| Formula | Space group | System | Functional | Remark | E_surf [J/m²] |
|---|---|---|---|---|---|
| Ba2AuN | R-3m | (11-20) surface plane, 6.0 Å film | hybrid DFT (HSE06) | - | 0.47 |
| Ni4Au2Sn7 | C2/m | (100) surface plane, 13.2 Å film | hybrid DFT (HSE06) | doubtful: it includes the strain energy of another functional's geometry | 0.87 |
| EuGa | C2/m | (001) surface plane, 10.5 Å film | HISS | doubtful: it includes the strain energy of another functional's geometry | 0.48 |
| Ni6In2SnSb | P-6m2 | (11-20) surface, 6.2 Å film | DFT (LDA) | doubtful: it includes the strain energy of another functional's geometry | 1.43 |
| Ti2RuNi2Al5 | P4/mmm | (101) surface, 5.7 Å film | r²SCAN+rVV10 | doubtful: it includes the strain energy of another functional's geometry | 2.57 |
| LaIrGe | P63/mmc | (11-20) surface plane, 6.4 Å film | hybrid DFT (HSE06) | doubtful: it includes the strain energy of another functional's geometry | 1.39 |
| Fe3CoNi3 | R3m | (11-20) surface, 6.2 Å film | DFT (PBEsol) | - | 2.67 |
| Sr3Cu2O5 | Immm | (010) surface plane, 5.9 Å film | hybrid DFT (HSE06) | doubtful: it includes the strain energy of another functional's geometry | 0.98 |
| Fe2ZnAl | I-4m2 | (100) surface, 7.2 Å film | PET-OMat-S (machine-learned potential) | - | 1.83 |
| TiPdNiGa | F-43m | (110) surface plane, 8.5 Å film | DFT (PBEsol) | - | 1.71 |
| KVCl6 | F-43m | (110) surface plane, 10.2 Å film | DFT (PBEsol) | - | 0.04 |
| TiNbSi4 | C2/m | (100) surface plane, 20.4 Å film | hybrid DFT (HSE06) | doubtful: it includes the strain energy of another functional's geometry | 1.69 |
| ZrNiSi2 | Cmcm | (001) surface plane, 3.8 Å film | SevenNet-l3i5 (machine-learned potential) | - | 1.48 |
| Ba3Ga2Si4 | C2/m | (001) surface plane, 8.8 Å film | PET-OMat-S (machine-learned potential) | - | 0.44 |
| CaCuAl | Pnma | (100) surface plane, 7.0 Å film | PET-OMat-S (machine-learned potential) | - | 0.93 |
| TaPt8 | I4/mmm | (001) surface plane, 5.9 Å film | DFT (PBEsol) | - | 2.53 |